| crystal | symmetry | system | method | remark | result | experimental value |
|---|---|---|---|---|---|---|
| cubic Os3Si | Fm-3m, No. 225 | - | TM | - | near-Fermi-level density of states (DOS, window half-width ≈ 0.2 eV) 1.339 states/eV per atom; average vF 2.788 10⁵ m/s | - |
| orthorhombic HfTiMo2Si4 | Pmm2, No. 25 | under 1.5 GPa pressure | r²SCAN | - | near-Fermi-level density of states (DOS, window half-width ≈ 0.2 eV) 0.416 states/eV per atom | - |
| tetragonal Fe2NiAl3 | P4/mmm, No. 123 | at the lattice parameters of Fe2IrAl3 | HLE17 | - | near-Fermi-level density of states (DOS, window half-width ≈ 0.2 eV) 0.620 states/eV per atom; spin polarization near EF -46.78 %; maximum local spin moment 2.162 μB | - |
| Ba2Pt3CuSn4 | P-4m2 | +3% uniaxial strain along [001] | HSE06 | - | near-Fermi-level density of states (DOS, window half-width ≈ 0.2 eV) 0.426 states/eV per atom; E_strain 4.971 meV atom⁻¹; longitudinal stress in uniaxial tension (+) or compression (−) 2.275 GPa | - |
| tetragonal BaLaMn2S5 | P4/mmm, No. 123 | - | vdW-DF-cx | - | near-Fermi-level density of states (DOS, window half-width ≈ 0.2 eV) 0.364 states/eV per atom; spin polarization near EF -6.07 %; maximum local spin moment 3.808 μB | - |
| orthorhombic MnCr4Ir4 | Imm2, No. 44 | - | r²SCAN | not the ground state; doubtful | near-Fermi-level density of states (DOS, window half-width ≈ 0.2 eV) 0.915 states/eV per atom; spin polarization near EF 24.92 %; maximum local spin moment 3.693 μB | - |
| PdNiSn2 | P4mm | - | sX-LDA | - | near-Fermi-level density of states (DOS, window half-width ≈ 0.2 eV) 0.278 states/eV per atom; average vF 9.367 10⁵ m/s | - |
| tetragonal SrPt2P2 | I4/mmm, No. 139 | - | PBEsol | - | near-Fermi-level density of states (DOS, window half-width ≈ 0.2 eV) 0.383 states/eV per atom | - |
| tetragonal Ag5Au2 | I4/mmm, No. 139 | +2% biaxial strain parallel to (100), zero out-of-plane strain | PBEsol | doubtful: the k-mesh, or the interpolation on it, may be too coarse | near-Fermi-level density of states (DOS, window half-width ≈ 0.2 eV) 0.244 states/eV per atom | - |
| hexagonal ZrPtAl | P-62m, No. 189 | - | HSE06 | - | near-Fermi-level density of states (DOS, window half-width ≈ 0.2 eV) 0.195 states/eV per atom | - |
| tetragonal Sc3Ni2Ag | P4/mmm, No. 123 | ε_biax = +2.4% in the (100) plane | LDA | - | near-Fermi-level density of states (DOS, window half-width ≈ 0.2 eV) 0.787 states/eV per atom | - |
| L12 CoPt3 | - | ε_biax = -1% in the (110) plane | PBEsol+SOC | - | near-Fermi-level density of states (DOS, window half-width ≈ 0.2 eV) 1.359 states/eV per atom; maximum local spin moment 1.823 μB; maximum on-site orbital magnetic moment (absolute value) 0.054 μB | unstrained CoPt3 (L1_2 ordered, Pm-3m): ordered moment 1.64 μB (for Co, bulk, chemically ordered, polarized neutron scattering) |